{"formula": "Al5N2P2Sb", "sg": "R3m", "case": "+2.25% uniaxial strain along [11-20], other dimensions held", "xc": "PBEsol", "remark": "doubtful", "N(E) within ~0.2 eV of EF [states/eV per atom]": 0.209}
{"formula": "V2Fe", "sg": "P-3m1", "case": "at 7.5 GPa", "xc": "WC", "N(E) within ~0.2 eV of EF [states/eV per atom]": 0.578}
{"formula": "rhombohedral HfInSeS", "sg": "R3m", "xc": "r2SCAN+SOC", "N(E) within ~0.2 eV of EF [states/eV per atom]": 0.407, "average Fermi velocity [10⁵ m/s]": 5.395}
{"formula": "hexagonal ScW2B6", "sg": "P6/mmm", "xc": "r2SCAN", "remark": "doubtful", "N(E) within ~0.2 eV of EF [states/eV per atom]": 0.352}
{"formula": "trigonal HfV2S4Se2", "sg": "P-3m1", "xc": "r2SCAN+rVV10", "N(E) within ~0.2 eV of EF [states/eV per atom]": 0.339, "spin polarisation near the Fermi level [%]": 85.09, "VRH shear modulus G [GPa]": 13.16, "isotropic Young's modulus in the Voigt–Reuss–Hill (VRH) scheme [GPa]": 35.26, "elastic stiffness c11 [GPa]": 88.36, "elastic stiffness c12 [GPa]": 65.01}
{"formula": "tetragonal LuOsSi3", "sg": "I4mm", "xc": "r2SCAN", "N(E) within ~0.2 eV of EF [states/eV per atom]": 0.353}
{"formula": "hexagonal Li3Ru", "sg": "P6_3/mmc", "case": "at the lattice parameters of Mg3Ru", "xc": "PBEsol", "N(E) within ~0.2 eV of EF [states/eV per atom]": 1.051, "spin polarisation near the Fermi level [%]": -72.09, "max. atomic spin moment ms [Bohr magnetons]": 1.266}
{"formula": "SrLaPt2P2", "sg": "P-3m1", "xc": "vdW-DF2", "N(E) within ~0.2 eV of EF [states/eV per atom]": 0.219}
{"formula": "CoBi2O6", "sg": "P-31m", "xc": "r2SCAN", "remark": "doubtful: two programs disagree under PBEsol", "N(E) within ~0.2 eV of EF [states/eV per atom]": 0.278, "spin polarisation near the Fermi level [%]": -94.07}
{"formula": "tetragonal NbPd", "sg": "P4/mmm", "xc": "PBEsol", "N(E) within ~0.2 eV of EF [states/eV per atom]": 0.752, "average Fermi velocity [10⁵ m/s]": 5.433}
{"formula": "L10 AuCu", "sg": "P4/mmm", "case": "-2% uniaxial strain along [100]", "xc": "LDA", "N(E) within ~0.2 eV of EF [states/eV per atom]": 0.234, "average Fermi velocity [10⁵ m/s]": 12.17}
{"formula": "orthorhombic ordered ZnSe0.5Te0.5", "sg": "Pmmn", "xc": "vdW-DF3-opt1", "N(E) within ~0.2 eV of EF [states/eV per atom]": 0.343}
{"formula": "tetragonal TiMo5", "sg": "P4/mmm", "xc": "PBEsol", "remark": "doubtful: the average over energy may be far from the value at the Fermi level itself, and can even change the other way", "N(E) within ~0.2 eV of EF [states/eV per atom]": 0.542}
{"formula": "cubic Mg2NiAu", "sg": "Fm-3m", "xc": "PBEsol", "N(E) within ~0.2 eV of EF [states/eV per atom]": 0.420, "average Fermi velocity [10⁵ m/s]": 8.180, "VRH shear modulus G [GPa]": 28.62, "isotropic Young's modulus in the Voigt–Reuss–Hill (VRH) scheme [GPa]": 78.17, "elastic stiffness c11 [GPa]": 105.2, "elastic stiffness c12 [GPa]": 92.86}
{"formula": "hexagonal NbIrIn", "sg": "P-62m", "xc": "SG4", "N(E) within ~0.2 eV of EF [states/eV per atom]": 0.421}
{"formula": "orthorhombic Sr2CuO3", "sg": "Immm", "case": "+1.2% (001) biaxial strain", "xc": "LDA", "N(E) within ~0.2 eV of EF [states/eV per atom]": 0.117}